{"compound": "low-density non-crystalline InGaZnO4 (mass density 5.53 g/cm³)", "system": "O atom (bonded to 2 Ga and 1 Zn; 2.95 Å from the defect) at an O vacancy holding two H (charge 0; as two H on metals; the missing O was bonded to 1 Ga and 2 Zn; nearest metals Zn at 1.7 Å, Ga at 2.2 Å, Zn at 2.6 Å, Zn at 3.3 Å and Ga at 3.7 Å)", "method": "r2SCAN", "remark": "not checked against measurements; a learned potential made the glass; includes a lasting rearrangement of the glass; with the core hole its sign may differ", "initial-state ΔBE(O 1s) vs. the O mean in the defect-free film [eV]": -0.43, "O 1s binding energy shift in the initial-state approximation, relative to the same atom without the defect [eV]": -0.17}
{"compound": "NH3 on the (0001) face of α-quartz SiO2 with 9.7 F per nm²", "system": "coverage 0.70 per nm², intact", "method": "RPA@PBEsol//r²SCAN+rVV10", "remark": "not checked against measurements", "E_ad (negative values indicate attraction to the surface) [eV]": -0.50}